- Mo7Si16AsO48 (P2): r²SCAN+U ΔE_f -2.64 eV/atom
- BiLa3O6 (R-3): HSEsol ΔE_f -2.96 eV/atom